Relaxed structures from a DFT study of Mo on Si's site at the Si core of the 90° Shockley partial in SiC (F-43m)

They can include metastable forms and reference structures, such as a clean host or a free molecule. Learned potentials proposed many of the starting structures, and made any amorphous part.

The defect in the dipole's cell (C288MoSi287, charge +3, net moment 1 μB), relaxed in r2SCAN:
576
Lattice="15.0888 -15.1411 0.0158 16.9147 15.1411 -0.0209 0 0 12.3218" pbc="T T T"
Si 13.835 -9.779 0.009
C 8.441 -7.885 0.016
C 13.822 -7.882 0.006
Si 10.238 -7.255 0.006
Si 15.609 -7.255 0.005
C 15.645 -5.363 0.005
C 20.927 -5.382 0.006
Si 22.701 -4.785 0.022
Si 6.588 -4.71 0.006
Si 12.097 -4.719 0.005
Si 17.437 -4.734 0.002
C 22.753 -2.902 0.023
C 27.843 -2.916 0.006
C 6.507 -2.808 0.004
Si 2.856 -2.2 0.001
Si 14.058 -2.191 0
C 2.624 -0.31 0.023
C 14.303 -0.31 0.001
Si 6.034 0.375 0.022
C 16.283 2.214 -0.004
C 27.268 2.157 0.004
Si 18.088 2.845 -0.007
Si 29.042 2.828 -0.008
Si 12.836 2.908 -0.002
C 18.155 4.734 0
C 23.549 4.68 0.028
C 12.867 4.766 0.005
Si 25.35 5.32 0.003
Si 14.634 5.382 0.002
Si 19.951 5.351 0.003
C 9.339 7.244 -0.003
C 14.635 7.256 0.005
C 19.965 7.252 0.002
Si 11.104 7.857 0.018
Si 16.399 7.888 -0.001
Si 21.751 7.878 0.005
C 11.08 9.716 0.046
C 16.36 9.775 -0.005
C 21.726 9.787 -0.004
Si 12.825 10.357 0.004
Si 18.12 10.406 -0.009
Si 10.951 0.507 0.12
Si 23.546 2.751 0.064
Si 24.523 -2.324 0.169
C 25.058 -0.5 0.605
Si 8.832 0.543 1.12
C 26.59 -0.494 1.315
C 9.437 -2.727 1.445
C 13.053 -12.935 1.545
Si 14.811 -12.294 1.549
C 14.738 -10.405 1.548
C 20.031 -10.369 1.532
Si 16.503 -9.769 1.547
C 11.131 -7.889 1.546
C 16.491 -7.884 1.545
C 21.775 -7.882 1.538
Si 12.933 -7.259 1.548
Si 23.546 -7.289 1.55
Si 18.262 -7.25 1.543
C 12.967 -5.351 1.548
C 18.292 -5.369 1.543
C 7.541 -5.306 1.548
Si 20.069 -4.753 1.545
Si 9.357 -4.729 1.526
Si 14.781 -4.731 1.546
C 20.151 -2.87 1.539
C 3.796 -2.823 1.548
C 14.888 -2.835 1.546
Si 16.712 -2.202 1.538
Si 5.548 -2.15 1.544
Si 11.425 -2.126 1.535
C 22.173 -0.383 1.488
C 16.943 -0.317 1.525
Si 18.772 0.312 1.497
Si 30.17 0.313 1.508
C 3.259 2.229 1.532
C 13.657 2.229 1.54
C 18.964 2.199 1.527
C 8.453 2.322 1.465
Si 20.8 2.801 1.532
Si 4.975 2.909 1.516
Si 15.441 2.859 1.538
Si 10.212 2.966 1.524
C 15.498 4.74 1.541
C 20.847 4.707 1.542
C 26.244 4.663 1.538
C 10.22 4.801 1.538
Si 6.694 5.409 1.508
Si 11.994 5.391 1.543
Si 17.279 5.37 1.54
C 22.664 7.247 1.549
C 17.289 7.259 1.54
Si 13.748 7.877 1.546
Si 19.066 7.885 1.539
C 13.711 9.751 1.547
C 19.033 9.783 1.535
Si 15.458 10.395 1.535
Si 20.804 10.417 1.531
C 15.367 12.281 1.522
Si 17.1 12.929 1.52
C 16.891 14.821 1.514
Si 11.131 -9.814 1.551
Si 7.538 -7.256 1.558
C 23.541 -5.445 1.558
Si 25.291 -4.836 1.624
Si 21.927 -2.273 1.553
Si 26.963 -2.329 1.554
C 5.327 -0.265 1.609
C 11.777 -0.281 1.586
Si 3.461 0.349 1.562
Si 13.537 0.348 1.556
Si 26.268 2.721 1.551
Si 22.653 5.318 1.567
C 11.988 7.246 1.556
C 25.262 -2.995 1.714
C 24.385 2.105 1.655
Si 23.921 0.229 1.869
C 9.183 -0.203 2.893
Mo 8.533 -2.059 3.031
C 29.279 -0.336 3.009
Si 21.345 0.267 3.018
Si 27.399 0.263 2.961
Si 7.575 2.958 3.012
C 7.58 4.8 3.042
C 15.713 -12.926 3.088
Si 17.457 -12.281 3.091
C 12.05 -10.423 3.088
C 17.394 -10.401 3.086
Si 13.833 -9.784 3.087
Si 19.146 -9.756 3.08
C 8.441 -7.89 3.096
C 13.823 -7.886 3.087
C 19.131 -7.888 3.082
Si 10.239 -7.261 3.086
Si 15.609 -7.257 3.085
Si 20.895 -7.271 3.08
C 15.646 -5.365 3.085
C 20.903 -5.417 3.085
C 10.263 -5.314 3.075
Si 22.67 -4.845 3.092
Si 6.624 -4.69 3.094
Si 12.097 -4.715 3.088
Si 17.437 -4.735 3.083
C 22.676 -3.02 3.089
C 27.846 -2.903 3.101
C 12.189 -2.806 3.098
C 17.539 -2.847 3.08
C 6.545 -2.708 3.09
Si 2.844 -2.201 3.087
Si 14.062 -2.188 3.092
Si 19.333 -2.223 3.077
C 2.622 -0.309 3.086
C 14.309 -0.304 3.11
C 19.549 -0.336 3.056
Si 0.813 0.326 3.069
Si 16.125 0.33 3.084
Si 10.951 0.411 3.091
C 16.291 2.214 3.077
C 21.661 2.155 3.096
C 27.244 2.162 3.064
C 5.828 2.341 3.066
C 11.038 2.268 3.061
Si 18.096 2.842 3.072
Si 29.031 2.816 3.059
Si 12.816 2.88 3.075
C 12.853 4.747 3.083
C 18.16 4.735 3.078
C 23.546 4.678 3.128
Si 25.351 5.313 3.086
Si 9.343 5.408 3.073
Si 14.627 5.373 3.081
Si 19.957 5.352 3.082
C 14.629 7.248 3.084
C 9.337 7.254 3.082
C 19.972 7.259 3.079
Si 11.107 7.852 3.101
Si 16.395 7.884 3.08
Si 21.762 7.885 3.085
C 11.089 9.7 3.129
C 16.356 9.77 3.076
C 21.745 9.815 3.075
Si 12.825 10.36 3.094
Si 18.115 10.402 3.073
C 18.015 12.293 3.063
Si 14.461 12.916 3.054
Si 5.996 0.496 3.202
Si 23.534 2.75 3.185
Si 24.357 -2.349 3.266
C 23.845 -0.514 3.731
Si 8.103 0.52 4.269
C 22.307 -0.503 4.404
C 26.735 -0.381 4.546
C 8.443 2.319 4.543
C 13.037 -12.938 4.622
Si 14.804 -12.299 4.626
C 14.733 -10.409 4.628
C 20.03 -10.366 4.628
Si 11.149 -9.791 4.631
Si 16.501 -9.772 4.627
C 11.141 -7.877 4.626
C 16.488 -7.887 4.626
C 21.778 -7.881 4.621
Si 7.538 -7.257 4.639
Si 12.938 -7.254 4.627
Si 18.259 -7.254 4.623
Si 23.546 -7.279 4.637
C 12.972 -5.351 4.624
C 18.287 -5.376 4.624
C 23.543 -5.429 4.644
C 7.543 -5.308 4.633
Si 20.063 -4.766 4.623
Si 9.361 -4.734 4.622
Si 14.784 -4.732 4.626
C 20.137 -2.894 4.621
C 3.779 -2.84 4.627
C 14.894 -2.84 4.628
C 9.438 -2.739 4.632
Si 21.909 -2.33 4.611
Si 26.958 -2.273 4.631
Si 5.515 -2.152 4.649
Si 16.713 -2.203 4.623
Si 11.374 -2.135 4.649
C 16.942 -0.318 4.623
Si 3.407 0.342 4.641
Si 18.751 0.316 4.603
Si 30.147 0.309 4.569
Si 13.476 0.357 4.647
C 3.254 2.229 4.619
C 13.644 2.229 4.621
C 18.952 2.205 4.617
Si 20.78 2.816 4.621
Si 26.339 2.801 4.637
Si 4.973 2.915 4.617
Si 10.204 2.918 4.598
Si 15.438 2.855 4.617
C 15.495 4.738 4.621
C 20.84 4.718 4.627
C 26.279 4.708 4.622
C 10.215 4.771 4.608
Si 22.646 5.33 4.649
Si 6.696 5.406 4.593
Si 11.988 5.38 4.626
Si 17.278 5.366 4.619
C 11.985 7.238 4.638
C 17.287 7.255 4.619
C 22.661 7.254 4.63
Si 13.747 7.871 4.626
Si 19.065 7.88 4.62
C 13.713 9.742 4.627
C 19.029 9.776 4.613
Si 15.457 10.396 4.615
Si 20.799 10.409 4.617
C 15.365 12.286 4.601
Si 17.099 12.93 4.601
C 16.887 14.824 4.582
Si 25.3 -4.825 4.683
C 25.277 -2.975 4.739
C 5.171 -0.287 4.678
C 11.591 -0.259 4.692
C 24.558 2.139 4.74
Si 24.989 0.256 4.953
C 7.831 -0.284 5.984
Si 21.519 0.257 6.048
Si 8.275 -2.135 6.142
C 19.637 -0.339 6.103
C 29.361 -0.34 6.125
Si 27.565 0.262 6.081
C 21.692 2.156 6.137
C 5.874 2.255 6.142
Si 7.584 2.942 6.104
C 7.58 4.788 6.125
Si 9.345 5.395 6.148
C 18.021 12.297 6.146
Si 14.466 12.907 6.142
C 15.708 -12.926 6.169
Si 17.452 -12.279 6.17
C 12.054 -10.415 6.172
C 17.394 -10.397 6.167
Si 13.835 -9.78 6.171
Si 19.145 -9.74 6.161
C 8.441 -7.885 6.178
C 13.822 -7.882 6.169
C 19.137 -7.871 6.163
Si 10.239 -7.258 6.167
Si 15.609 -7.255 6.167
Si 20.906 -7.252 6.161
C 15.645 -5.363 6.168
C 20.927 -5.382 6.167
C 10.27 -5.326 6.155
Si 22.701 -4.785 6.183
Si 6.588 -4.711 6.177
Si 12.097 -4.721 6.164
Si 17.437 -4.735 6.165
C 22.753 -2.902 6.184
C 27.843 -2.917 6.167
C 6.507 -2.809 6.163
C 12.199 -2.821 6.168
C 17.542 -2.845 6.163
Si 2.853 -2.199 6.177
Si 14.054 -2.195 6.168
Si 19.344 -2.221 6.154
C 2.616 -0.31 6.187
C 14.293 -0.312 6.169
Si 0.8 0.325 6.16
Si 16.107 0.329 6.155
Si 6.033 0.374 6.18
C 16.281 2.213 6.159
C 27.268 2.157 6.166
C 11.07 2.346 6.153
Si 18.087 2.844 6.155
Si 23.546 2.751 6.226
Si 29.041 2.827 6.154
Si 12.833 2.908 6.16
C 18.154 4.733 6.161
C 23.549 4.679 6.189
C 12.866 4.766 6.165
Si 25.35 5.32 6.166
Si 14.633 5.382 6.163
Si 19.951 5.351 6.166
C 9.339 7.242 6.158
C 14.634 7.256 6.166
C 19.965 7.251 6.162
Si 11.104 7.856 6.18
Si 16.398 7.887 6.16
Si 21.75 7.877 6.169
C 11.08 9.715 6.208
C 16.359 9.774 6.156
C 21.726 9.786 6.156
Si 12.825 10.356 6.166
Si 18.119 10.405 6.154
Si 24.523 -2.324 6.33
Si 10.934 0.513 6.286
C 25.057 -0.501 6.766
Si 8.804 0.522 7.346
C 26.59 -0.494 7.476
C 9.4 -2.735 7.609
C 22.174 -0.383 7.649
C 8.449 2.32 7.627
C 13.052 -12.935 7.707
Si 14.81 -12.293 7.71
C 14.737 -10.405 7.709
C 20.031 -10.368 7.691
Si 11.129 -9.809 7.713
Si 16.503 -9.769 7.708
C 11.129 -7.884 7.71
C 16.491 -7.884 7.706
C 21.776 -7.884 7.698
Si 12.93 -7.256 7.71
Si 18.262 -7.25 7.705
Si 23.546 -7.29 7.711
Si 7.54 -7.244 7.721
C 18.293 -5.37 7.705
C 23.542 -5.446 7.719
C 7.545 -5.301 7.707
C 12.963 -5.35 7.71
Si 20.069 -4.753 7.706
Si 9.357 -4.675 7.676
Si 14.776 -4.732 7.708
C 20.152 -2.871 7.701
C 3.817 -2.816 7.715
C 14.881 -2.837 7.711
Si 21.927 -2.273 7.714
Si 26.963 -2.33 7.715
Si 5.589 -2.153 7.733
Si 11.336 -2.152 7.691
Si 16.706 -2.204 7.701
C 11.732 -0.294 7.75
C 16.939 -0.318 7.687
Si 13.504 0.343 7.72
Si 18.77 0.312 7.659
Si 30.169 0.313 7.67
Si 3.459 0.351 7.719
C 3.26 2.23 7.692
C 13.646 2.224 7.701
C 18.963 2.199 7.689
Si 26.268 2.722 7.712
Si 20.799 2.802 7.694
Si 4.977 2.912 7.673
Si 15.433 2.856 7.701
Si 10.206 2.958 7.689
C 15.495 4.738 7.702
C 20.847 4.708 7.703
C 26.244 4.665 7.7
C 10.219 4.796 7.699
Si 22.653 5.321 7.728
Si 6.695 5.407 7.668
Si 11.992 5.387 7.706
Si 17.277 5.369 7.701
C 11.987 7.244 7.717
C 22.665 7.25 7.71
C 17.289 7.259 7.701
Si 13.747 7.876 7.708
Si 19.068 7.887 7.701
C 13.711 9.75 7.709
C 19.037 9.785 7.696
Si 15.458 10.395 7.697
Si 20.811 10.423 7.697
C 15.366 12.28 7.684
Si 17.1 12.929 7.684
C 16.889 14.821 7.677
Si 25.291 -4.836 7.786
C 5.334 -0.264 7.767
C 24.386 2.106 7.817
C 25.262 -2.995 7.875
Si 23.922 0.229 8.03
C 9.081 -0.277 9.077
Si 27.399 0.263 9.122
C 15.715 -12.925 9.248
C 12.05 -10.42 9.25
C 17.395 -10.401 9.247
Si 13.832 -9.782 9.248
Si 19.147 -9.756 9.241
C 13.822 -7.884 9.248
C 19.132 -7.889 9.243
Si 15.608 -7.257 9.246
Si 20.895 -7.272 9.241
Si 10.232 -7.238 9.247
C 15.645 -5.366 9.246
C 20.904 -5.418 9.245
C 10.252 -5.299 9.235
Si 12.08 -4.707 9.249
Si 17.435 -4.736 9.244
C 22.677 -3.02 9.25
C 17.537 -2.849 9.241
C 6.641 -2.673 9.25
Si 2.855 -2.201 9.247
Si 19.332 -2.224 9.238
Si 8.578 -2.108 9.187
C 2.626 -0.309 9.246
C 19.549 -0.336 9.216
C 29.278 -0.336 9.17
Si 0.814 0.327 9.229
Si 16.113 0.328 9.243
Si 21.345 0.267 9.179
C 11.015 2.241 9.223
C 16.286 2.213 9.238
C 27.244 2.163 9.225
C 5.827 2.345 9.225
Si 18.093 2.842 9.233
Si 29.03 2.818 9.221
Si 12.797 2.865 9.238
Si 7.58 2.961 9.176
C 12.846 4.737 9.244
C 18.159 4.735 9.238
C 7.58 4.802 9.204
Si 25.35 5.32 9.247
Si 9.344 5.407 9.235
Si 14.622 5.367 9.242
Si 19.957 5.355 9.243
C 14.628 7.245 9.245
C 9.337 7.253 9.243
C 19.975 7.263 9.24
Si 16.395 7.882 9.241
Si 21.767 7.897 9.245
C 16.357 9.77 9.237
C 21.759 9.827 9.236
Si 18.118 10.404 9.233
C 18.021 12.295 9.224
Si 14.46 12.916 9.215
Si 17.458 -12.28 9.251
C 8.44 -7.885 9.257
Si 22.67 -4.845 9.252
Si 6.643 -4.652 9.254
C 27.846 -2.903 9.262
C 12.157 -2.804 9.257
Si 14.03 -2.191 9.251
C 14.29 -0.308 9.267
Si 10.87 0.363 9.263
Si 5.982 0.508 9.348
C 21.661 2.155 9.256
Si 23.535 2.753 9.346
C 23.546 4.68 9.289
Si 11.107 7.851 9.262
C 11.089 9.7 9.29
Si 12.824 10.359 9.254
Si 24.357 -2.348 9.427
C 23.845 -0.514 9.892
Si 8.122 0.53 10.431
C 22.307 -0.503 10.565
C 26.734 -0.381 10.707
Si 30.147 0.31 10.729
C 8.438 2.324 10.715
C 16.889 14.824 10.742
C 13.038 -12.938 10.782
Si 14.804 -12.298 10.787
C 14.734 -10.408 10.789
C 20.031 -10.365 10.79
Si 11.147 -9.785 10.791
Si 16.501 -9.772 10.787
C 11.138 -7.869 10.786
C 16.488 -7.887 10.787
C 21.778 -7.88 10.782
Si 18.259 -7.254 10.783
Si 23.547 -7.279 10.798
Si 7.539 -7.244 10.797
Si 12.935 -7.25 10.787
C 18.288 -5.377 10.785
C 23.544 -5.428 10.805
C 7.545 -5.303 10.795
C 12.967 -5.348 10.785
Si 20.063 -4.767 10.783
Si 25.3 -4.824 10.844
Si 9.355 -4.674 10.785
Si 14.779 -4.731 10.785
C 20.137 -2.894 10.781
C 3.801 -2.832 10.781
C 14.886 -2.84 10.782
C 9.395 -2.735 10.79
Si 21.909 -2.33 10.772
Si 26.958 -2.273 10.792
Si 5.56 -2.155 10.777
Si 11.302 -2.152 10.811
Si 16.708 -2.204 10.78
C 5.185 -0.285 10.833
C 16.94 -0.318 10.778
Si 3.412 0.347 10.796
Si 13.456 0.349 10.805
Si 18.75 0.316 10.761
C 3.255 2.231 10.779
C 13.638 2.224 10.781
C 18.951 2.205 10.776
Si 20.78 2.817 10.781
Si 26.339 2.802 10.797
Si 4.975 2.917 10.782
Si 10.2 2.915 10.759
Si 15.432 2.853 10.777
C 15.494 4.736 10.781
C 20.84 4.719 10.787
C 26.279 4.71 10.782
C 10.215 4.77 10.771
Si 22.647 5.333 10.809
Si 6.697 5.408 10.755
Si 11.987 5.378 10.786
Si 17.277 5.366 10.779
C 11.986 7.237 10.799
C 17.288 7.256 10.78
C 22.662 7.257 10.791
Si 13.747 7.87 10.787
Si 19.067 7.883 10.78
C 13.714 9.742 10.788
C 19.034 9.78 10.774
Si 15.458 10.396 10.775
Si 20.807 10.414 10.772
C 15.365 12.286 10.761
Si 17.101 12.931 10.759
C 25.277 -2.974 10.9
C 11.58 -0.271 10.853
C 24.558 2.14 10.901
Si 24.989 0.256 11.114
C 7.814 -0.278 12.136
Si 8.267 -2.125 12.208
Si 21.518 0.258 12.207
Si 27.565 0.262 12.241
C 15.709 -12.926 12.329
Si 17.453 -12.28 12.332
C 12.054 -10.415 12.331
C 17.394 -10.397 12.328
Si 19.145 -9.74 12.324
C 19.137 -7.871 12.324
Si 20.906 -7.252 12.323
C 10.268 -5.319 12.318
C 12.199 -2.82 12.321
C 17.542 -2.845 12.32
Si 19.344 -2.221 12.312
C 19.636 -0.339 12.262
C 29.361 -0.339 12.285
Si 0.803 0.326 12.319
Si 16.11 0.329 12.311
C 21.692 2.156 12.298
C 5.872 2.257 12.307
C 11.073 2.346 12.315
Si 7.58 2.949 12.263
C 7.578 4.793 12.29
Si 9.345 5.397 12.308
C 18.022 12.298 12.303
Si 14.466 12.907 12.302
